DFT results

formula  symmetry  case  method  remark  result
hydroxyl-terminated MgO(111) with 13.1 bridging OH groups per square nanometer  -  surface O atom (bonded to 3 Mg, and to Mg of the adsorbate; 0.1 Å above the adsorbate-free surface's top heavy atom; one of 2 alike) beside the adsorbed product of the step O-H* + O-Mg(C5H5)* → (O)2Mg* + CpH (earlier: MgCp2 binds at O-H and loses Cp as CpH), adsorbed at an areal density of 1.09/nm²  HSE06 ΔSCF on r2SCAN+rVV10 geometries  its lab check passed, but had no case like this; the product may have lower forms  O 1s core-electron binding energy (CEBE) from the adsorbate-free substrate's vacuum level on a scale anchored to one measured line 531.55 eV; O 1s binding energy shift relative to the substrate peak -0.53 eV
amorphous InGaZnO4 (cooled at 270 K/ps)  -  O atom (neighbours Zn at 1.92 Å (which has 4 O), Zn at 2.03 Å (4 O), In at 2.09 Å (6 O), In at 2.28 Å (6 O); 1.77 Å from the defect) at an O vacancy (charge +2; the missing O was bonded to 1 In, 1 Ga and 2 Zn; nearest metals Zn at 1.6 Å, In at 2.3 Å, Zn at 2.3 Å, Ga at 2.7 Å and In at 3.4 Å)  r2SCAN  such values missed their lab check; a learned potential made the glass; the sign means little, as η is near 1  ¹⁷O C_Q -1.92 MHz; electric field gradient asymmetry parameter 0.97
titanium(III) nitride  Fm-3m  chlorine trapped by the nitrogen vacancy, Cl coordinated by 6 Ti and 12 N, vacancy formation energy included, Cl from HCl releasing H₂, removed N referenced to elemental N  r2SCAN+rVV10 on rescaled r2SCAN geometries  not checked against measurements  solution energy E_sol excluding zero-point energy 5.46 eV; ZPE-corrected solution energy (ZPE from r2SCAN) 5.48 eV
tantalum(III) nitride(10-10)  P-6m2  WC-type structure, 17.8 Å slab, relaxed in the 1×1 cell, cut between atomic planes 1.70 Å apart, with N outermost on one side and Ta on the other, on the side cut with Ta outermost, for the outermost N atom  r2SCAN  -  atomic displacement along the outward surface normal from the bulk-truncated position 1.13 Å; lateral atomic relaxation from the bulk-truncated position 1.44 Å; Bader charge -1.64 e; shortest nitrogen-tantalum distance 2.109 Å
bare Cu(111)  -  ordered monolayer of the amine C18H39N (R-NH2 → RNH2*, R = octadecyl), 3.64 molecules per nm², 1 per cell  r2SCAN+rVV10 on rev-vdW-DF2 geometries  this kind of calculation missed its lab check; such changes were mostly too negative  work function shift ΔΦ on coating -2.49 eV
the reaction Hf(NH2)* → Hf* + NH2* on Hf/N-terminated HfN(100)  -  -  harmonic transition-state theory on r2SCAN+rVV10//rev-vdW-DF2  the same calculation in rev-vdW-DF2 missed its lab check on barriers; the program warned about an electronic state  log₁₀ of the forward rate constant kf (s⁻¹) at 200 °C -0.4; log₁₀ of the forward rate constant kf (s⁻¹) at 300 °C 1.9; log₁₀ of the forward rate constant kf (s⁻¹) at 400 °C 3.5; log10 of the reverse rate constant in s⁻¹ at 300 °C, per site at unit coverages 10.9
bare molybdenum(110)  -  reaction Mo(PhEt)2 → C16H19Mo* + H* (by C-H scission; Mo(PhEt)2 = bis(ethylbenzene)molybdenum) at a full inhibitor layer of ethanol (bound by EtOH → C2H5O* + ½ H2; 5.9 per nm²), less one molecule per cell,, 1.54 nm² periodic slab model  r2SCAN+rVV10  an unconfirmed saddle; the inhibitors move aside, over an unknown barrier; the reference layer relaxed to a lower form  QTAIM charge of the reacting C atom at the transition state -0.26 e; QTAIM charge of the reacting H atom at the transition state -0.15 e
SiCl₃F on Si-terminated tetragonal MoSi₂(112)  -  -  RPBE//rev-vdW-DF2  the same calculation in rev-vdW-DF2 missed its lab check  adsorption energy (negative values indicate binding) 0.20 eV; formation energy ΔEf with respect to gaseous HF, SiH₄, HCl and H₂ -3.01 eV
gas-phase reaction ScCp3 + HF → ScCp2F + CpH  -  -  ωB97M(2)//PBE0-D3(BJ)  not checked against measurements; the reactants first form a complex; the barrier from the reactants' complex may be much higher  Δ‡H (one step, 298 K, from separated reactants) -47.8 kJ/mol
C54 TiSi2  Fddd  Zn on Ti's site  r2SCAN  not checked against measurements  lowest principal value of the force dipole tensor (positive when it dilates the crystal) -1.8 eV; intermediate eigenvalue of the elastic dipole tensor (positive for lattice expansion) 3.1 eV; elastic dipole tensor, max. principal value (> 0 for expansion) 4.5 eV
gas-phase Fe⁻ formation from Fe(NO)⁻ by NO elimination  -  -  ωB97M-V//ωB97X-D3(BJ)  not checked against measurements; spin-contaminated  D(0 K) 2.12 eV
elemental tantalum  Im-3m  Ruᵢ migration  RPBE on r2SCAN geometries  not checked against measurements; a lower path may be missing  transition-state solution energy of Ru, highest saddle, vs. elemental bulk Ru 3.26 eV
bare tungsten(110)  -  reaction [C5H14NSi]* + HfI4 → I* + [C5H14NSi]HfI3* at a full inhibitor layer of (dimethylamino)trimethylsilane (bound by SiMe3(NMe2) → SiC5H14N* + ½ H2; 2.0 per nm²), 1.48 nm² periodic slab model  r2SCAN+rVV10  not checked against measurements  reaction energy to the adsorbed products, relative to the separated reactants -0.56 eV
Hf₃As₂  Pnma  structure optimized with r2SCAN, axes chosen so that a > c > b  r2SCAN + Boltzmann transport with a constant mean free path  this method missed its lab check  ordinary RH (B ∥ a, B → 0, 295 K) -5.47 ×10⁻¹⁰ m³/C; normal Hall coefficient at 295 K (low field along b, negative for n-type conduction) -20.6 ×10⁻¹⁰ m³/C; weak-field ordinary Hall constant at 295 K for a c-axis field (positive if hole-like) -0.032 ×10⁻¹⁰ m³/C; directional mean of the ordinary Hall coefficient for ωcτ ≪ 1 at 295 K (RH < 0 for electrons) -8.69 ×10⁻¹⁰ m³/C
Si-H bond cleavage in Si(SiH₃)(SnH₃)(OH)-H (SiGeSn cluster model) by aqueous HF₂⁻  -  adduct-free direct pathway, 1 M etchant, 3 added explicit waters  r2SCAN-D4/SMD//B3LYP-D4  this method missed its lab check  ΔG(separated reactants → reactant complex) at 25 °C 14.4 kJ/mol; free energy change at 25 °C from the separate reactants to the transition state for Si-F bond making, Si-H bond breaking and 3 H transfers 103.3 kJ/mol; relative Gibbs energy of the post-reaction complex (25 °C, separated reactants as zero) -66.6 kJ/mol
(0001) face of ruthenium with 25% of its hcp hollows filled by oxygen in a 2×2 superstructure  -  C atom (in C14H17Ru; bonded to 2 H and C, and to 2 Ru of the surface) of the adsorbed product of the step Ru(EtCp)2 → C14H17Ru* + H* (Ru(EtCp)2 dissociates at a C-H bond of an ethyl's CH3), adsorbed at an areal density of 0.99/nm²  PBEsol ΔSCF on r2SCAN+rVV10 geometries  not checked against measurements; the product may have lower forms  C 1s XPS chemical shift vs. C bonded to H, 2 C and Ru in the free Ru(EtCp)2 molecule (non-hydrogen neighbours at 1.43, 1.43 and 2.18 Å), after addition of the work function of the adsorbate-free surface -0.92 eV
α-cristobalite SiO₂(101) with 4.9 Q³ silanols/nm²  -  C atom (in a molecule with no bond to the surface; bonded to 3 H and C; one of 3 alike) of intact adsorbed NEt3, adsorbed at an areal density of 0.61/nm²  PBEsol ΔSCF on r2SCAN+rVV10 geometries  not checked against measurements  core-level C 1s binding-energy shift (relative to C bonded to 3 H and C in gaseous NEt3) -0.03 eV
an isolated pair of neutral Ne and Fe atoms  -  lowest electronic state found, the interaction energy over the bare nuclei's repulsion  scalar-relativistic r2SCAN  not checked against measurements  screening function at an interatomic distance of 0.45 Å 0.0865; screening function at an interatomic distance of 0.5 Å 0.0687; screening function at an interatomic distance of 0.6 Å 0.0453; screening function at an interatomic distance of 0.7 Å 0.0317; screening function at an interatomic distance of 0.8 Å 0.0230; screening function at an interatomic distance of 0.9 Å 0.0166
the gas-phase dissociative ionization e⁻ + Mo(CO)(PF3) → Mo(PF3)⁺ + CO + 2 e⁻  -  -  r2SCAN-D4//ωB97X-D3(BJ)  not checked against measurements; a ground state's spin is unsure  thermodynamic threshold energy at 0 K 8.42 eV
gaseous WCl2  -  name: tungsten dichloride  ωB97M-V//ωB97X-D3(BJ)  a ground state's spin is unsure  ΔE_elec(triplet − quintet) 0.04 eV
a-In-Zn-O (cation ratio In:Zn = 2:1)  -  O atom (bonded to 4 In and 1 Zn at 1.94 to 2.56 Å), defect-free quenched configuration #1  r2SCAN  such values missed their lab check; a learned potential made the glass  ¹⁷O C_Q 1.96 MHz; electric field gradient asymmetry parameter 0.59
sphalerite-type AlN with 18.8% Zn occupancy of the cation sites and a compensating vacancy fraction of 6.25% on the N sites  -  unstressed, disorder represented by a single Al₃₉Zn₉N₄₅ quasirandom cell  r2SCAN  not checked against measurements  a-axis length 4.436 Å
free-standing α-Al₂O₃(01-12) slab (corundum, R-3c) with 5 cation layers  -  4.8 x 4.8 x 13.0 Å reference cell for hkl, uncovered surfaces  r2SCAN+rVV10  not checked against measurements  ECN of cation layer 1 from the higher-vacuum-level face 3.7; ECN of cation layer 2 from the higher-vacuum-level face 5.6; ECN of cation layer 3 from the higher-vacuum-level face 5.7; ECN of cation layer 4 from the higher-vacuum-level face 5.8; ECN of cation layer 5 from the higher-vacuum-level face 4.8
w-aluminium nitride  -  interstitial nitrogen (Nᵢ), charge +2, spin 1/2, about C1 symmetry, nucleus: Al with 4 N at 1.82 to 1.93 Å, 1.93 Å from the atom with the most spin  DD-PBE0 on HSE06 geometries  the isotropic part lacks core polarization  isotropic ²⁷Al HFCC 6.08 MHz; axial part b of the aluminum-27 hyperfine interaction (A∥ = A_iso + 2b) 3.13 MHz
amorphous phase of In-Ga-Zn-O with 1:1:2 cation stoichiometry  -  O vacancy (charge +1; the missing O was bonded to 2 In and 1 Ga; nearest metals In at 2.1 Å, Ga at 2.5 Å, In at 2.6 Å, Zn at 3.1 Å and In at 4.0 Å)  r2SCAN  not checked against measurements; a learned potential made the glass; this form is never the stable one in HSE06  square root of the second central moment of the full EPR spectrum due to In, Ga and H hyperfine interactions 488.5 mT; overall ESR hyperfine broadening from In, Ga and H nuclei (standard deviation σ, single dominant nucleus excluded) 19.4 mT; spin participation number divided by the number of atoms in the cell (N ≈ 160) 0.040
gas-phase reaction SiH2(CH3)2 → Si(CH3)2 + H2  -  -  transition-state theory on PBE0-D3(BJ) with Lindemann falloff  the same calculation in ωB97M-V missed its lab check on main-group rates  log10 of the rate coefficient in s⁻¹ at 300 °C with N₂ as bath gas at 100 Pa -10.6
a-Ga-Zn-O (cation ratio Ga:Zn = 5:1)  -  O atom (bonded to 2 Ga and 1 Zn; 3.50 Å from the defect) at an O vacancy (charge 0; the missing O was bonded to 2 Ga and 1 Zn; nearest metals Ga at 1.6 Å, Ga at 1.8 Å, Zn at 2.5 Å, Ga at 3.0 Å and Ga at 3.3 Å)  LAK on r2SCAN geometries  such values missed their lab check; a learned potential made the glass  ¹⁷O C_Q 4.82 MHz
amorphous In-Zn oxide (In:Zn = 1:1)  -  O atom (bonded to 3 In and 1 Zn; 3.07 Å from the defect) at an O vacancy holding one H (charge +1; as H on metal; the missing O was bonded to 2 In and 1 Zn; nearest metals Zn at 1.9 Å, In at 1.9 Å, In at 2.1 Å, Zn at 3.4 Å and Zn at 3.5 Å)  r2SCAN  such values missed their lab check; a learned potential made the glass; the sign means little, as η is near 1  ¹⁷O C_Q 1.67 MHz; electric field gradient asymmetry parameter 0.97
Ta atom dissolved interstitially in amorphous Ru₃₇Ta₃₇N₂₆  -  relaxed from the largest voids, site-averaged  RPBE on r2SCAN geometries  the same calculation in r2SCAN missed its lab check; a learned potential made the glass; single hops understate the barrier to diffusion  smallest single-jump activation barrier 1.88 eV; insertion energy at the transition state of the easiest hop, with respect to bulk Ta 2.17 eV
the aqueous reaction H3PO4 + Si(OH)3(OBF2) → P(O)(OH)2(OBF2) + Si(OH)4  -  undissociated molecules at 1 mol/L in pure water, no explicit solvent  DLPNO-CCSD(T)/CBS//B3LYP-D4 plus ωB97M-V/SMD solvation  checked against only a few measurements  Gibbs free energy change for the reaction at 25 °C 17.7 kJ/mol
amorphous phase of In-Ga-Zn-O with 3:1:2 cation stoichiometry  -  In atom (bonded to 5 O at 2.10 to 2.13 Å), defect-free quenched configuration #4  HSE06 on r2SCAN geometries  such values missed their lab check, which had only other elements; a learned potential made the glass  ¹¹⁵In quadrupolar coupling constant C_Q 327 MHz
dissociative electron ionisation of an isolated WSCl₄ molecule giving neutral WCl₄, S⁺ and 2 outgoing electrons  -  -  B2GP-PLYP-D3(BJ)//ωB97X-D3(BJ)  not checked against measurements  thermodynamic threshold energy at 0 K 14.72 eV